Simulation summary

Within PBEsol, randomly distributed Ru_Ni substitutional defects in nickel monosilicide (space group Pnma) (concentration 12% on the nickel sublattice, 6.2 per 100 sites overall) (remark: a cell changed shape, which a film might not allow) is found to have a shortest Ru–Ru distance of 2.85 Å, a minimum Ru–Ni nearest-neighbor distance of 2.69 Å, a minimum Ru–Si nearest-neighbor distance of 2.28 Å, a shortest Ni–Ni distance of 2.60 Å, a minimum Ni–Si nearest-neighbor distance of 2.22 Å and a shortest Si–Si distance of 2.55 Å.
A defect pair of a C-for-O substitution and a C-for-O substitution in ferroelectric orthorhombic hafnium oxide (-1 charge state, spin-1/2, at O sites with 4 and 4 Hf neighbors at average distances of 2.18 and 2.18 Å respectively, near-C1 symmetry) was studied in HSE06 (remark: the electron may be partly the host's own), where its integrated spin density summed over all C sites equals 0.62 electrons, its integrated spin density summed over all Hf sites equals 0.26 electrons and its integrated spin density summed over all O sites equals 0.13 electrons.